Task: estimate the HSE06 hybrid DFT result for K2Ga3 (I4/mmm, no. 139) (wavelength: 589).
Answer: refractive index at 589 nm on HSE06's bands 4.87 and birefringence at 589 nm on HSE06's bands 0.894

Q: What does HSE06 hybrid DFT give for Ta2O5 (tantalum pentoxide) (Pmmn, no. 59) (wavelength: 589)?
A: The refractive index at 589 nm on HSE06's bands is 2.08 and the birefringence at 589 nm on HSE06's bands is 0.270.

Task: estimate the HSE06 hybrid DFT result for SrGaAsO (P63mc) (wavelength: 589).
Answer: refractive index at 589 nm on HSE06's bands 2.91 and birefringence at 589 nm on HSE06's bands 0.881

Q: What does HSE06 hybrid DFT give for BaSrTi2O6 (BST50) (P4/mmm, no. 123) (wavelength: 589)?
A: The refractive index at 589 nm on HSE06's bands is 2.28 and the birefringence at 589 nm on HSE06's bands is 0.003.